DFT results

With r²SCAN+rVV10, we obtain for C32H36N2 (space group P-1) an elastic modulus c45 of 1.6 GPa, an elastic modulus c46 of 0.7 GPa and an elastic modulus c56 of 1.4 GPa. Calculations on Fe2CdRbBr8 (space group C2/m) with r²SCAN+U+rVV10 yield a Rb 4p electron count per atom (filled states) of 6.0, a DOS-weighted average of E − E_F over occupied Rb 4p states of -10.24 eV, a Cd 4d electron count per atom (filled states) of 10, a DOS-weighted average of E − E_F over occupied Cd 4d states of -8.22 eV, a Fe 3d electron count per atom (filled states) of 6.1 and a DOS-weighted average of E − E_F over occupied Fe 3d states of -5.28 eV. With DFT-r2SCAN, we obtain for NpRhIr2B2 (space group Cmmm) an average Np Bader charge of 1.47 e, an average Rh Bader charge of -0.32 e, an average Ir Bader charge of -0.57 e and an average B Bader charge of 0.00 e. With DFT-r2SCAN, we obtain for Pb4VO8B (space group P2_1/c) an E_hull of 0.0 meV atom⁻¹, an E_coh per atom of 5.11 eV atom⁻¹, a density ρ of 7.60 g/cm3 and a formation energy E_f calculated with spin–orbit coupling (SOC) of -1.818 eV atom⁻¹.